Within PBE, RbCdHg₃As₃ (space group Pmm2, orthorhombic) (remark: doubtful: the cell and its end members may not have kept one structure) is found to have an energy of mixing ΔE_mix (reference states: RbHg₄As₃ and RbCd₄As₃, both in space group P4/mmm) of 26.45 meV/atom.